Computed values

Calculations on orthorhombic Ti₂RhIr (space group Cmcm, no. 63) with r²SCAN yield an average partial charge on titanium by Bader partitioning of 1.53 e, an average partial charge on rhodium by Bader partitioning of -1.22 e and an average partial charge on iridium by Bader partitioning of -1.85 e.
With HSE06, we obtain for triclinic C₈H₁₀Br₂CdN₆O₂ (space group P1̄, no. 2) a calculated direct gap Eg^dir of 4.60 eV and a calculated band gap with SOC of 4.52 eV.